First-principles data

According to hybrid DFT (HSE06), O interstitial in amorphous In-Ga-Zn-O (In:Ga:Zn = 1:2:1) (at a site where it rests at charge 0 as a peroxide ion, with O bonded to In at 2.11 Å, Zn at 2.11 Å, and O bonded to Ga at 1.85 Å, In at 2.32 Å, Fermi level at the conduction band minimum, against ½O2) (remark: a learned potential made the glass; not checked against measurements, and a related check on crystals missed; a single hole may be bound too weakly; one site in one model) has an energy of formation for charge state -1 of 0.02 eV.

At the r2SCAN+rVV10//rev-vdW-DF2 level, H adatom on Si-terminated NbSi2(10-12) at an Si precoverage of 9.8 nm⁻² (surface cell area 1.53 nm²) (remark: the same calculation in rev-vdW-DF2 missed its lab check on clean surfaces) shows a formation energy relative to H2(g) of -0.62 eV and a ΔE_ads relative to the clean surface (positive = weaker adsorption) of -0.08 eV.

According to rev-vdW-DF2, adsorbed HCO on Ir(111) with preadsorbed Cl at 7.8 atoms/nm² (surface cell area 1.03 nm²) (remark: this method missed its lab check on clean surfaces; the layer rearranges into a higher form than its reference, and a lower one may exist; the search may have missed a lower arrangement of the layer) has a reaction energy to form it from the gases CH4, H2O and H2 of 1.88 eV and a ΔE_ads relative to the clean surface (positive = weaker adsorption) of 0.74 eV.

According to RPBE//rev-vdW-DF2, atomic Si adsorbed on Si-terminated tetragonal WSi2(112) precovered with 12.9 O per nm² (surface cell area 1.24 nm²) (remark: the same calculation in rev-vdW-DF2 missed its lab check on clean surfaces; the surface itself rearranges; the layer rearranges into a higher form than its reference, and a lower one may exist; may include a further rebuilding of the surface) has a formation energy with SiH4(g) and H2(g) as reference states of 1.23 eV and a ΔE_ads relative to the clean surface (positive = weaker adsorption) of 1.18 eV.

According to optB88-vdW//rev-vdW-DF2, AlH(CH3) adsorbed on Al/Sc-terminated Al3Sc(111) precovered with 2.5 Me-amd per nm² (2.03 nm² cell, Me-amd: N,N'-dimethylacetamidinate) (remark: the same calculation in rev-vdW-DF2 missed its lab check on clean surfaces) has a formation energy using bulk aluminum and the gas-phase CH4 molecule as references of -0.34 eV.

According to hybrid DFT (HSE06), an interstitial H defect in the near-interface region of model 2 of the SiO2/Si(001) stack (0.1 Å deep on the Si side of interface 1, 2 Si bonds for q = +1, 1 Si bonds for q = -1, E_F = E_VBM(Si), μ from H2 molecules) (remark: one site in one model; includes a wider rearrangement of the stack; its rebonding leaves an atom further out short of a bond; not checked against measurements) has a formation energy for a defect charge of 0 of 1.31 eV and a formation energy for a defect charge of -1 of 1.98 eV.

According to optB88-vdW//rev-vdW-DF2, H adatom on Ni/Si-terminated NiSi(111) pre-dosed with CH2CHCH2 at 1.7 nm⁻² (surface cell area 1.16 nm²) (remark: the same calculation in rev-vdW-DF2 missed its lab check on clean surfaces) has a formation energy relative to H2(g) of -0.61 eV and a ΔE_ads relative to the clean surface (positive = weaker adsorption) of 0.01 eV.

At the hybrid DFT (HSE06) level, interstitial O near the interface of amorphous Al2O3 on amorphous SiO2 (2.0 Å into the amorphous Al2O3 from interface 1, bonded to 1 Al + 1 O at charge +1, bonded to 3 Al at charge -2, Fermi level at the VBM of amorphous Al2O3, against O2 molecules) (remark: one site in one model; includes a wider rearrangement of the stack; not converged with the cell's size; not checked against measurements) shows a formation energy for a defect charge of 0 of 0.59 eV.

At the optB88-vdW//rev-vdW-DF2 level, PH2 on θ-CuAl2(101), Al/Cu termination (remark: the same calculation in rev-vdW-DF2 missed its lab check) shows a formation energy with PH3(g) and H2(g) as reference states of -0.79 eV.

According to DFT (r2SCAN), oxygen vacancy near the a-ZrO2/a-SiO2 interface (1.3 Å into a-ZrO2 from interface 2, 3 Zr neighbors (E_F = E_VBM of a-ZrO2, μ set by O2 molecules)) (remark: one site in one model; the defect moves or rebonds away from this site; a nearby site is lower; a lower state of another sort isn't counted; a lower structure may be missing; not checked against measurements) has a formation energy for a defect charge of +2 of -0.32 eV.

According to hybrid DFT (HSE06), chlorine interstitial (Cl_i) in amorphous Ga-Zn oxide with Ga:Zn = 2:1 (mean across sites, E_F at CBM, reservoir ½Cl2) (remark: a learned potential made the glass; not checked against measurements) has an energy of formation for charge state -1 of -1.31 eV.

At the RPBE//rev-vdW-DF2 level, CH2 on Mo(110) at an initial Cp coverage of 2.3 nm⁻² (surface cell area 1.75 nm²) (remark: the same calculation in rev-vdW-DF2 missed its lab check on clean surfaces) shows a formation energy with CH4(g) and H2(g) as reference states of 0.90 eV.

According to HISS, an As vacancy near the interface of Al2O3 on As-terminated In0.5Ga0.5As(001) (1.1 Å into the In0.5Ga0.5As from interface 1, the upper As-terminated (001) face of In0.5Ga0.5As against Al2O3, at a site bonded to 1 Al + 1 Ga + 1 In, Fermi level at the VBM of In0.5Ga0.5As, against grey As) (remark: one site in one model; not converged with the cell's size; not checked against measurements) has a formation energy for a defect charge of +3 of -0.05 eV, a formation energy for a defect charge of +2 of 0.61 eV and a formation energy for a defect charge of +1 of 0.72 eV.

According to hybrid DFT (HSE06), an interstitial N2 molecule in amorphous In-Ga-Zn oxide (In:Ga:Zn = 2:1:1) (at a site beside a void where it rests at charge 0 as an N2 molecule, with N bonded to In at 2.51 Å, and N bonded to Zn at 2.38 Å, In at 2.62 Å, Fermi level at the conduction band minimum, against N2 gas) (remark: a learned potential made the glass; not checked against measurements; without dispersion; one site in one model) has an energy of formation for charge state 0 of 1.62 eV.

At the hybrid DFT (HSE06) level, a vacant O site near the interface of amorphous Al2O3 on bixbyite-phase In2O3(001) (4.1 Å into the amorphous Al2O3 from interface 2, at a site bonded to 3 Al, Fermi level at the VBM of bixbyite In2O3, against O2 molecules) (remark: one site in one model; a nearby site is lower; a lower state of another sort isn't counted; not converged with the cell's size; a lower structure may be missing; not checked against measurements) shows a formation energy for a defect charge of +2 of -2.15 eV.

According to r2SCAN+rVV10//rev-vdW-DF2, Al(CH2CHCH2)(N(CH3)2) on the Al-termination of Ni2Al3(10-11) (remark: the same calculation in rev-vdW-DF2 missed its lab check) has a ΔE_form (ref. Al(s), CH4(g), NH3(g), H2(g)) of 2.75 eV.